r²SCAN run on alpha-AlF3, sodium on the aluminum site (Na_Al) (remark: this charge state isn't settled) finished: distance from the Na atom to its nearest neighbour, F (charge -1) = 1.99 Å, displacement of the Na atom from the lattice site (charge -1) = 0.24 Å, distance from the Na atom to its nearest neighbour, F (charge -2) = 2.08 Å, displacement of the Na atom from the lattice site (charge -2) = 0.00 Å
DD-RSH-CAM run on rhombohedral YOF (R-3m), Na on Y's site (remark: this charge state isn't settled) finished: distance from the Na atom to its nearest neighbour, F (charge +2) = 2.15 Å, displacement of the Na atom from the lattice site (charge +2) = 0.60 Å, distance from the Na atom to its nearest neighbour, F (charge +1) = 2.16 Å, displacement of the Na atom from the lattice site (charge +1) = 0.51 Å, distance from the Na atom to its nearest neighbour, O (charge 0) = 2.14 Å, displacement of the Na atom from the lattice site (charge 0) = 0.47 Å
DD-RSH-CAM run on CaF2 (Fm-3m), interstitial Na (remark: this charge state isn't settled) finished: distance from the Na atom to its nearest neighbour, F (charge -1) = 2.20 Å